Q: What does r2SCAN give for VSi2 [P6222] (C40 structure, in tension along [2-1-10], other stresses relaxed) (remark: run without spin, though a magnetic state lies lower at the highest stress)?
A: The length of the most stretched Si–Si bond at 0% tensile strain is 2.649 Å, the length of the most stretched Si–Si bond at 1% tensile strain is 2.671 Å, the length of the most stretched Si–Si bond at 2.5% tensile strain is 2.704 Å, the length of the most stretched Si–Si bond at 5% tensile strain is 2.764 Å, the length of the most stretched Si–Si bond at 7.5% tensile strain is 2.824 Å and the length of the most stretched Si–Si bond at 10% tensile strain is 2.889 Å.